Computed values

According to a learned potential, quasi-harmonic to first order, on a structure that the potential relaxed and DFT didn't, orthorhombic BeSiN2 (Pmc21) has a linear thermal expansion coefficient αc at room temperature calculated with a machine learning interatomic potential of 3.0 ×10⁻⁶ K⁻¹.
At the a learned potential, quasi-harmonic to first order, on a structure that the potential relaxed and DFT didn't level, orthorhombic Ge5Si3O16 (Cmmm) shows a linear thermal expansion coefficient αc at room temperature calculated with a machine learning interatomic potential of 1.9 ×10⁻⁶ K⁻¹.